Calculated properties

## BaHfBi2 [No. 166]
LDA (VWN) results
density of states within about 0.2 eV of the Fermi level: 0.255 states/eV per atom
mean Fermi velocity: 5.464 10⁵ m/s

## MgYAlSi2 [No. 156]
HSE03 results
remark: without LO-TO splitting
top optical phonon: 368 cm⁻¹

## LiCa2NS [No. 123]
r²SCAN+D3(BJ) results
median energy of the optical transitions: 5.878 eV

## SO3 (sulfur(VI) oxide) [No. 14], +1.5% biaxial strain parallel to (001)
r²SCAN+rVV10 results
calculated smallest direct gap: 6.160 eV

## BaSn2Te3 [No. 164]
DSH results
calculated band gap: 1.08 eV

## Mg4ZnCdSe6 [No. 1]
PBEsol results
volume: 25.8 Å³ per atom

## BaLaTe2 [No. 12]
r2SCAN results
lattice constant a: 8.184 Å
lattice constant b: 4.728 Å
lattice constant c: 8.386 Å
density: 5.753 g/cm³
mean distance to the nearest neighbour: 3.329 Å
mean distance from Te to its 6 nearest neighbours: 3.375 Å

## Zr2Au [No. 12]
PET-OMat-S (machine-learned potential) results
energy of formation: -0.44 eV per atom

## MnInAl2 [No. 139]
HISS results
remark: doubtful
volume: 18.5 Å³ per atom

## Zn2SnO4 (dizinc stannate) [No. 55]
PBEsol results
lowest optical phonon at the zone centre (negative if imaginary): 50.27 cm⁻¹
mean lattice thermal conductivity at 300 K: 9.587 W/(m K)
mean lattice thermal conductivity at 300 K with a single isotope of each element: 9.753 W/(m K)

## Na2HOCl [No. 11]
LDA results
remark: doubtful: it includes the strain energy of another functional's geometry
energy of formation: -1.72 eV per atom

## Mo4GeSn3 [P-43m]
PBEsol results
remark: without LO-TO splitting
top optical phonon: 252 cm⁻¹